First-principles data

PdBaTe in Cmcm / HSE06 / average volume per atom: 29 Å^3/atom
CuK₅SbAs in R3m / HSE06 / calculated lowest direct band-gap energy E_dir: 1.427 eV